Computed values

With r2SCAN+rVV10, we obtain for ordered K0.5Li0.5Se [I-42d] a nearest neighbours (Li–Se) of 2.45 Å and a nearest neighbours (K–Se) of 3.35 Å.
Calculations on Ca2FeWO6 [P-1] with r2SCAN+U yield a nearest neighbours (W–O) of 1.91 Å, a nearest neighbours (Fe–O) of 2.04 Å and a nearest neighbours (Ca–O) of 2.30 Å.
With r2SCAN+U, we obtain for Fe5O(PO4)3 [P-1] a nearest neighbours (P–O) of 1.49 Å and a nearest neighbours (Fe–O) of 1.87 Å.
Calculations on Na4Y3ScTe8 [R-3m] with r2SCAN+rVV10 yield a nearest neighbours (Sc–Te) of 2.98 Å, a nearest neighbours (Y–Te) of 3.07 Å and a nearest neighbours (Na–Te) of 3.18 Å.
Calculations on Na2Au2P2S6 [C2] with r2SCAN meta-GGA yield a nearest neighbours (P–S) of 1.99 Å, a nearest neighbours (Au–S) of 2.31 Å and a nearest neighbours (Na–S) of 2.94 Å.
Calculations on Hf2ZrZn [P4/mmm] with r2SCAN meta-GGA yield a nearest neighbours (Hf–Zn) of 2.88 Å and a nearest neighbours (Hf–Zr) of 3.15 Å.
Calculations on C14H12BrClN2O4 [P21] with r2SCAN+rVV10 yield a nearest neighbours (C–Br) of 1.90 Å.
Calculations on K2LaInBr6 [P21/c] with r2SCAN+rVV10 yield a nearest neighbours (La–Br) of 2.93 Å, a nearest neighbours (In–Br) of 3.20 Å and a nearest neighbours (K–Br) of 3.26 Å.
Calculations on Ag12Au6Al [R-3] with r2SCAN meta-GGA yield a nearest neighbours (Au–Al) of 2.70 Å, a nearest neighbours (Ag–Au) of 2.80 Å and a nearest neighbours (Ag–Ag) of 2.81 Å.
With r2SCAN meta-GGA, we obtain for LiGdSi2 [Pnma] a nearest neighbours (Si–Si) of 2.36 Å, a nearest neighbours (Li–Si) of 2.55 Å and a nearest neighbours (Gd–Si) of 3.00 Å.
Calculations on HfNbGa6 [P4/mmm] with r2SCAN meta-GGA yield a nearest neighbours (Ga–Ga) of 2.70 Å, a nearest neighbours (Hf–Ga) of 2.70 Å and a nearest neighbours (Nb–Ga) of 2.70 Å.
Calculations on Ta4NbRh [Cmmm] with r2SCAN meta-GGA yield a nearest neighbours (Ta–Nb) of 2.79 Å and a nearest neighbours (Ta–Rh) of 2.79 Å.
With r2SCAN meta-GGA, we obtain for Au2CuSn [R3m] a nearest neighbours (Au–Cu) of 2.62 Å and a nearest neighbours (Cu–Sn) of 2.62 Å.
With r2SCAN+rVV10, we obtain for CaMgSnAs2 [Cmc21] a nearest neighbours (Mg–As) of 2.59 Å, a nearest neighbours (Sn–As) of 2.78 Å and a nearest neighbours (Ca–As) of 2.98 Å.
With r2SCAN meta-GGA, we obtain for Mn5Rh6Zn [Immm] a nearest neighbours (Mn–Rh) of 2.61 Å and a nearest neighbours (Rh–Zn) of 2.61 Å.
Calculations on Ti2Zn3Ga3 [Pmmm] with r2SCAN meta-GGA yield a nearest neighbours (Zn–Ga) of 2.71 Å and a nearest neighbours (Ti–Ga) of 2.72 Å.
Calculations on C14H14Br2NbO4 [C2/c] with r2SCAN+rVV10 yield a nearest neighbours (H–C) of 1.08 Å, a nearest neighbours (C–O) of 1.21 Å, a nearest neighbours (C–C) of 1.41 Å, a nearest neighbours (Nb–C) of 2.37 Å and a nearest neighbours (Nb–Br) of 2.62 Å.
With r2SCAN meta-GGA, we obtain for Au8Ga2Sn [C2/m] a nearest neighbours (Au–Ga) of 2.59 Å and a nearest neighbours (Au–Sn) of 2.80 Å.
Calculations on Ni6IrZn2 [C2/m] with r2SCAN meta-GGA yield a nearest neighbours (Ni–Zn) of 2.42 Å, a nearest neighbours (Ni–Ni) of 2.49 Å and a nearest neighbours (Ni–Ir) of 2.51 Å.
Calculations on MnPd4Pt [Cmmm] with r2SCAN meta-GGA yield a nearest neighbours (Mn–Pd) of 2.73 Å and a nearest neighbours (Pd–Pt) of 2.75 Å.
With r2SCAN meta-GGA, we obtain for MgPd6Ag5 [Cmmm] a nearest neighbours (Mg–Pd) of 2.77 Å and a nearest neighbours (Pd–Ag) of 2.78 Å.
With r2SCAN+rVV10, we obtain for SrLaRh [P3m1] a nearest neighbours (La–Rh) of 2.75 Å and a nearest neighbours (Sr–Rh) of 3.06 Å.
With r2SCAN meta-GGA, we obtain for Hf2TiPtN [P4/mmm] a nearest neighbours (Ti–N) of 2.05 Å, a nearest neighbours (Hf–N) of 2.18 Å and a nearest neighbours (Hf–Pt) of 2.99 Å.
Calculations on NaCd2InO4 [I-42m] with r2SCAN meta-GGA yield a nearest neighbours (In–O) of 2.06 Å, a nearest neighbours (Cd–O) of 2.20 Å and a nearest neighbours (Na–O) of 2.29 Å.
With r2SCAN meta-GGA, we obtain for La5Sn3N [P63/mcm] a nearest neighbours (La–N) of 2.66 Å and a nearest neighbours (La–Sn) of 3.31 Å.
With r2SCAN meta-GGA, we obtain for K2BiCu3F12 [R-3m] a nearest neighbours (Cu–F) of 1.89 Å, a nearest neighbours (Bi–F) of 2.41 Å and a nearest neighbours (K–F) of 2.60 Å.
With r2SCAN meta-GGA, we obtain for HfRh6SiP3 [P-6] a nearest neighbours (Rh–P) of 2.22 Å, a nearest neighbours (Rh–Si) of 2.45 Å and a nearest neighbours (Hf–P) of 2.88 Å.
Calculations on MnHf3Se6 [R-3] with r2SCAN meta-GGA yield a nearest neighbours (Mn–Se) of 2.67 Å and a nearest neighbours (Hf–Se) of 2.68 Å.
With r2SCAN+rVV10, we obtain for C14H8O2 [P21/c] a nearest neighbours (C–H) of 1.08 Å, a nearest neighbours (C–C) of 1.34 Å and a nearest neighbours (C–O) of 1.37 Å.
Calculations on Cs2K2OCl2 [I4/mmm] with r2SCAN+rVV10 yield a nearest neighbours (K–O) of 2.56 Å, a nearest neighbours (Cs–O) of 2.73 Å and a nearest neighbours (K–Cl) of 3.36 Å.
Calculations on K3MnS3 [P21/c] with r2SCAN+rVV10 yield a nearest neighbours (Mn–S) of 2.25 Å and a nearest neighbours (K–S) of 3.11 Å.
Calculations on Rb4CdPu3O12 [Im-3m] with r2SCAN meta-GGA yield a nearest neighbours (Pu–O) of 1.93 Å, a nearest neighbours (Cd–O) of 2.35 Å and a nearest neighbours (Rb–O) of 3.03 Å.